Simulation summary

IrO$_2$ [No. 136], iron incorporated on the iridium sublattice (FeIr); PBEsol on r2SCAN geometries; atomic magnetic moment of iron: 1.05 μB
WSi$_2$ [No. 139], $\mathrm{Fe_{i}}$ diffusion; optB86b-vdW on r2SCAN geometries; magnetic moment of Fe at the transition state: 0 μB
Mo3Si [Pm-3n], Fe migration by the interstitial mechanism; PBEsol on r2SCAN geometries; magnetic moment of Fe at the transition state: 0 μB
Mo$_2$C [No. 60], $\mathrm{Fe_{i}}$ diffusion, b > c > a; PBEsol on r2SCAN geometries; Fe magnetic moment in the lowest-energy configuration: 0 μB
Ti$_2$CN [No. 141], vacancy-mediated migration of iron, ordered compound, not a random alloy, X_Ti–V_Ti pair (X = migrating atom); optB86b-vdW on r2SCAN geometries; magnetic moment of Fe at the transition state: 1.34 μB
TaN [P-6m2], Fe on N's site; RPBE on r2SCAN geometries; atomic magnetic moment of iron: 0.11 μB